With TASK, we obtain for C$_{16}$H$_{11}$BrO (space group P1, triclinic) a calculated smallest direct gap of 2.665 eV.
Calculations on Al$_{6}$O$_{12}$SSr$_{4}$ (space group I$\bar{4}$3m, cubic) with HSE yield a calculated smallest direct gap of 4.481 eV.
Calculations on a two-dimensional crystal of Mo$_{2}$S$_{6}$W (+1.5% in-plane biaxial strain) with GFN1-xTB (tight binding) yield a calculated smallest direct gap of 1.143 eV.
Calculations on CaN$_{6}$ (space group Fddd, orthorhombic) (under biaxial strain of -3.6% in the (100) plane) with HSE yield a calculated smallest direct gap of 4.585 eV, an energy relative to the unstrained cell of 9.759 meV/atom and a mean in-plane stress, positive in tension of -3.024 GPa.